Ba/Ta co-doped orthorhombic Pbcn HfO2 with 6.25% Ba and 12.5% Ta on the cation sites, fully relaxed, single Hf26Ta4Ba2O64 SQS | HSE06 on r2SCAN+rVV10 geometries (remark: not checked against measurements) | highest filled level relative to the polar Pca21 phase's (aligned at the anions): -0.65 eV | lowest empty level relative to the polar Pca21 phase's (aligned at the anions): 0.04 eV
Hf0.5Zr0.5O2 in the antipolar Pbca structure, dual-substituted on the cation sublattice with 3.12% Zn and 3.12% W, fully relaxed, single Hf15Zr15ZnWO64 SQS | HSE06 on r2SCAN+rVV10 geometries (remark: not checked against measurements) | highest filled level relative to the polar Pca21 phase's (aligned at the anions): 0.00 eV | lowest empty level relative to the polar Pca21 phase's (aligned at the anions): -0.06 eV
Mg/W co-doped orthorhombic Pbcn HfO2 with 6.25% Mg and 6.25% W on the cation sites, fully relaxed, single Hf28Mg2W2O64 SQS | HSE06 on r2SCAN+rVV10 geometries (remark: not checked against measurements) | highest filled level relative to the polar Pca21 phase's (aligned at the anions): -0.28 eV | lowest empty level relative to the polar Pca21 phase's (aligned at the anions): 0.08 eV
monoclinic (P21/c) Hf0.25Zr0.75O2 with Al on 6.25% of the cation sites and compensating vacancies on 1.56% of the O sites, stress-free, one quasi-random Zr23Hf7Al2O63 cell | HSE06 on r2SCAN+rVV10 geometries (remark: not checked against measurements) | highest filled level relative to the polar Pca21 phase's (aligned at the anions): 0.05 eV | lowest empty level relative to the polar Pca21 phase's (aligned at the anions): 0.15 eV
Mg-doped monoclinic ZrO2 (P21/c) with 3.12% of cation sites doped, charge-compensating O vacancies on 1.56% of O sites and uncompensated O vacancies on a further 3.12%, fully relaxed, single Zr31MgO61 SQS | HSE06 on r2SCAN+rVV10 geometries (remark: not checked against measurements) | highest filled level relative to the polar Pca21 phase's (aligned at the anions): 0.50 eV | lowest empty level relative to the polar Pca21 phase's (aligned at the anions): -0.22 eV
antipolar orthorhombic HfO2 (space group Pbca) in which aluminum and gadolinium substitute for 6.25% and 6.25% of the cations, respectively, and 3.12% of the oxygen sites are left empty to compensate, fully relaxed, single Hf28Al2Gd2O62 SQS | HSE06 on r2SCAN+rVV10 geometries (remark: not checked against measurements; the polar phase is strongly distorted; 4f levels left out) | highest filled level relative to the polar Pca21 phase's (aligned at the anions): -0.09 eV | lowest empty level relative to the polar Pca21 phase's (aligned at the anions): -0.13 eV
monoclinic (P21/c) ZrO2 with La on 3.12% and Sc on 3.12% of cation sites and compensating vacancies on 1.56% of O sites, fully relaxed, single Zr30LaScO63 SQS | HSE06 on r2SCAN+rVV10 geometries (remark: not checked against measurements) | highest filled level relative to the polar Pca21 phase's (aligned at the anions): 0.01 eV | lowest empty level relative to the polar Pca21 phase's (aligned at the anions): 0.06 eV
m-phase Hf0.5Zr0.5O2 (P21/c), Si dopant at 6.25% of cation sites, non-charge-compensated O vacancies at 1.56% of O sites, fully relaxed, single Hf15Zr15Si2O63 SQS | HSE06 on r2SCAN+rVV10 geometries (remark: not checked against measurements) | highest filled level relative to the polar Pca21 phase's (aligned at the anions): 0.01 eV | lowest empty level relative to the polar Pca21 phase's (aligned at the anions): 0.01 eV
antipolar orthorhombic (Pbca) HfO2 with Gd on 12.5% of the cation sites, Si on 6.25% of the cation sites and compensating vacancies on 3.12% of the O sites, stress-free, one quasi-random Hf26Gd4Si2O62 cell | HSE06 on r2SCAN+rVV10 geometries (remark: not checked against measurements; the polar phase is strongly distorted; 4f levels left out) | highest filled level relative to the polar Pca21 phase's (aligned at the anions): -0.07 eV | lowest empty level relative to the polar Pca21 phase's (aligned at the anions): -0.07 eV
t-phase ZrO2 (space group P42/nmc) with 3.12 cation% Sr and 6.25 cation% Nb, fully relaxed, single Zr29Nb2SrO64 SQS | HSE06 on r2SCAN+rVV10 geometries (remark: not checked against measurements) | highest filled level relative to the polar Pca21 phase's (aligned at the anions): -0.15 eV | lowest empty level relative to the polar Pca21 phase's (aligned at the anions): 0.21 eV
t-phase HfO2 (space group P42/nmc) with 12.5 cation% Y and 6.25 cation% W, fully relaxed, single Hf26Y4W2O64 SQS | HSE06 on r2SCAN+rVV10 geometries (remark: not checked against measurements; the tetragonal cell is distorted, and is tetragonal only on average) | highest filled level relative to the polar Pca21 phase's (aligned at the anions): -0.07 eV | lowest empty level relative to the polar Pca21 phase's (aligned at the anions): 0.64 eV
monoclinic (P21/c) Hf0.25Zr0.75O2 with Sr on 3.12% of the cation sites and compensating vacancies on 1.56% of the O sites, stress-free, one quasi-random Zr24Hf7SrO63 cell | HSE06 on r2SCAN+rVV10 geometries (remark: not checked against measurements) | highest filled level relative to the polar Pca21 phase's (aligned at the anions): 0.01 eV | lowest empty level relative to the polar Pca21 phase's (aligned at the anions): 0.10 eV